Simulation summary

We ran EAM (force field) on CuAl2-type Ta2Ni and found that its maximum phonon frequency at Γ (simulation cell) is 301.0 cm⁻¹. We ran hybrid DFT (HSE06) on BaSrCaRuO6 in I-4, no. 82 and found that its maximum phonon frequency at Γ (simulation cell) is 775.1 cm⁻¹ and its largest local spin magnetic moment μ_spin is 1.164 Bohr magnetons. We ran PET-MAD-S 1.6 (machine-learned potential) on YRh2Al2 in Fmmm, no. 69 and found that its maximum phonon frequency at Γ (simulation cell) is 399.0 cm⁻¹. We ran DFT (LDA) on AgAuZnGeSe4 in I-4, no. 82 and found that its maximum phonon frequency at Γ (simulation cell) is 253.7 cm⁻¹. When CuAuSn2Sb2 in P-4m2, no. 115 is calculated with DFT (PBEsol) (remark: doubtful), the maximum phonon frequency at Γ (simulation cell) is 139.1 cm⁻¹. We ran HSE06+D3 on TiS2Br2 in C2/m, no. 12 and found that its maximum phonon frequency at Γ (simulation cell) is 613.9 cm⁻¹. When cubic barium zirconate in Pm-3m, no. 221 is calculated with HSE12, the maximum phonon frequency at Γ (simulation cell) is 823.7 cm⁻¹. We ran DFT (r2SCAN) on SbTaO4 in Pnc2 and found that its maximum phonon frequency at Γ (simulation cell) is 822.5 cm⁻¹.